Simulation summary

According to WC, Nb3V3Sn2 in R32 (+1.6% biaxial strain parallel to (0001), zero out-of-plane strain) has an electronic density of states near the Fermi level (within about 0.2 eV) of 1.338 states/eV per atom, a total energy per atom referenced to zero strain of 9.464 meV/atom and a direction-averaged in-plane stress σ_ip (positive for tension) of 5.568 GPa.